## surface step CHCHCHCH(C)O* + O* → CHCCHCH(C)O* + OH* on the (111) face of molybdenum
harmonic transition-state theory on optB88-vdW//rev-vdW-DF2 results
remark: the same calculation in rev-vdW-DF2 missed its lab check on barriers
log10 of the forward reaction rate per site in s⁻¹ at unit coverages and 200 °C: -4.2
log10 of the forward reaction rate per site in s⁻¹ at unit coverages and 300 °C: -1.1
log10 of the forward reaction rate per site in s⁻¹ at unit coverages and 400 °C: 1.0
log10 k_b (s⁻¹ per site, unit coverages) at 300 °C: 4.2

## reaction RuCp2* + H* → Ru(Cp)* + CpH* on Ru(0001)
harmonic transition-state theory on RPBE//rev-vdW-DF2 results
remark: the path may rise further; only an estimate, as no saddle converged
log10 of the forward reaction rate per site in s⁻¹ at unit coverages and 200 °C: 4.9
log10 of the forward reaction rate per site in s⁻¹ at unit coverages and 300 °C: 6.2
log10 of the forward reaction rate per site in s⁻¹ at unit coverages and 400 °C: 7.1
log10 k_b (s⁻¹ per site, unit coverages) at 300 °C: -3.9

## dissociation step *CHCCHCHC → *CCHCHC + *CH on the (111) facet of Rh
harmonic transition-state theory on RPBE//rev-vdW-DF2 results
log10 k_fwd (s⁻¹) at 200 °C: 3.6
log10 k_fwd (s⁻¹) at 300 °C: 5.2
log10 k_fwd (s⁻¹) at 400 °C: 6.3
log10 k_b (s⁻¹ per site, unit coverages) at 300 °C: 3.3

## surface step CH2CHCHCHO* + O* → CH2CHCHCO* + OH* on the (211) face of iridium
harmonic transition-state theory on optB88-vdW//rev-vdW-DF2 results
remark: the same calculation in rev-vdW-DF2 missed its lab check on barriers; a much lower path may exist
log10 of the forward reaction rate per site in s⁻¹ at unit coverages and 200 °C: -11.1
log10 of the forward reaction rate per site in s⁻¹ at unit coverages and 300 °C: -6.9
log10 of the forward reaction rate per site in s⁻¹ at unit coverages and 400 °C: -4.0
log10 k_b (s⁻¹ per site, unit coverages) at 300 °C: -5.3

## the reaction cyclo[CH2CH2CH2CHCH]* → cyclo[CH2CH2CHCHCH]* + H* on Cu(111)
harmonic transition-state theory on optB88-vdW//rev-vdW-DF2 results
remark: the same calculation in rev-vdW-DF2 missed its lab check on barriers
log10 k_fwd (s⁻¹) at 200 °C: 1.0
log10 k_fwd (s⁻¹) at 300 °C: 3.1
log10 k_fwd (s⁻¹) at 400 °C: 4.6
log10 k_b (s⁻¹ per site, unit coverages) at 300 °C: 8.8
log10 of the reaction probability per gas-surface collision at 300 °C: -8.0

## AlH(CH3)Cl* → Al(CH3)Cl* + H* on Al/Ni-terminated NiAl(110)
harmonic transition-state theory on rev-vdW-DF2 results
remark: this method missed its lab check on barriers
log10 k_fwd (s⁻¹) at 200 °C: 12.7
log10 k_fwd (s⁻¹) at 300 °C: 12.8
log10 k_fwd (s⁻¹) at 400 °C: 12.9
log10 k_b (s⁻¹ per site, unit coverages) at 300 °C: 11.6
log10 of the reaction probability per gas-surface collision at 300 °C: 0.0

## surface step CH3CN* + O* → CH2CN* + OH* on the (110) face of tungsten
harmonic transition-state theory on r²SCAN+rVV10//rev-vdW-DF2 results
remark: the same calculation in rev-vdW-DF2 missed its lab check on barriers
log10 of the forward reaction rate per site in s⁻¹ at unit coverages and 200 °C: -7.2
log10 of the forward reaction rate per site in s⁻¹ at unit coverages and 300 °C: -3.7
log10 of the forward reaction rate per site in s⁻¹ at unit coverages and 400 °C: -1.3
log10 k_b (s⁻¹ per site, unit coverages) at 300 °C: 10.4

## the reaction SiCl3* → SiCl2* + Cl* on Si/Ti-terminated C54-TiSi2(131) (axes a < b < c)
harmonic transition-state theory on RPBE//rev-vdW-DF2 results
log10 k_fwd (s⁻¹) at 200 °C: 12.0
log10 k_fwd (s⁻¹) at 300 °C: 12.2
log10 k_fwd (s⁻¹) at 400 °C: 12.3
log10 k_b (s⁻¹ per site, unit coverages) at 300 °C: 1.8

## *SiH2 → *SiH + *H over Co(0001)
harmonic transition-state theory on r²SCAN+rVV10//rev-vdW-DF2 results
remark: the same calculation in rev-vdW-DF2 missed its lab check on barriers; no saddle was found on the path
log10 k_fwd (s⁻¹) at 200 °C: 9.2
log10 k_fwd (s⁻¹) at 300 °C: 10.1
log10 k_fwd (s⁻¹) at 400 °C: 10.7
log10 k_b (s⁻¹ per site, unit coverages) at 300 °C: 8.6

## surface reaction CH2CH_ads → CH2_ads + CH_ads on tetragonal MoSi2(112), Si termination
harmonic transition-state theory on RPBE//rev-vdW-DF2 results
remark: the surface itself rearranges
log10 k_fwd (s⁻¹) at 200 °C: 1.7
log10 k_fwd (s⁻¹) at 300 °C: 3.4
log10 k_fwd (s⁻¹) at 400 °C: 4.6
log10 k_b (s⁻¹ per site, unit coverages) at 300 °C: 4.0

## the reaction TaF5* + SiI3* → TaF4* + SiFI3* on Si-terminated TaSi2(10-12)
harmonic transition-state theory on rev-vdW-DF2 results
remark: this method missed its lab check on barriers; further bonds break past the saddle
log10 of the forward reaction rate per site in s⁻¹ at unit coverages and 200 °C: 4.7
log10 of the forward reaction rate per site in s⁻¹ at unit coverages and 300 °C: 6.0
log10 of the forward reaction rate per site in s⁻¹ at unit coverages and 400 °C: 7.0
log10 k_b (s⁻¹ per site, unit coverages) at 300 °C: 11.8

## Al(CH3)Cl* → Al(CH3)* + Cl* on Al/Sc-terminated Al3Sc(111)
harmonic transition-state theory on RPBE//rev-vdW-DF2 results
log10 k_fwd (s⁻¹) at 200 °C: 11.2
log10 k_fwd (s⁻¹) at 300 °C: 11.5
log10 k_fwd (s⁻¹) at 400 °C: 11.7
log10 k_b (s⁻¹ per site, unit coverages) at 300 °C: 11.9

## decomposition CH2CHCCH* → CH2CHCC* + H* over Si-terminated PtSi(011), indexed with b < a < c
harmonic transition-state theory on rev-vdW-DF2 results
remark: this method missed its lab check on barriers
log10 k_fwd (s⁻¹) at 200 °C: -6.6
log10 k_fwd (s⁻¹) at 300 °C: -3.1
log10 k_fwd (s⁻¹) at 400 °C: -0.7
log10 of the reaction probability per gas-surface collision at 300 °C: 0.0